crystal, symmetry, theory, result
intermetallic FePt12Zn3, P4/mmm, r2SCAN meta-GGA, ⟨V_Bader⟩(Fe) 9.4 Å^3; ⟨V_Bader⟩(Pt) 16.4 Å^3; ⟨V_Bader⟩(Zn) 9.7 Å^3
HgH2SeBr2, Cmc21, r²SCAN+rVV10, ⟨V_Bader⟩(Hg) 23.1 Å^3; ⟨V_Bader⟩(H) 6.0 Å^3; ⟨V_Bader⟩(Se) 27.9 Å^3; ⟨V_Bader⟩(Br) 35.3 Å^3
rubidium gold gallium hydride (Rb2AuGaH6), Cm, r2SCAN meta-GGA, ⟨V_Bader⟩(Rb) 29.2 Å^3; ⟨V_Bader⟩(Au) 36.7 Å^3; ⟨V_Bader⟩(Ga) 16.7 Å^3; ⟨V_Bader⟩(H) 11.6 Å^3
radium hafnium arsenide (RaHfAs2), R-3m, r²SCAN+rVV10, ⟨V_Bader⟩(Ra) 30.4 Å^3; ⟨V_Bader⟩(Hf) 15.1 Å^3; ⟨V_Bader⟩(As) 32.0 Å^3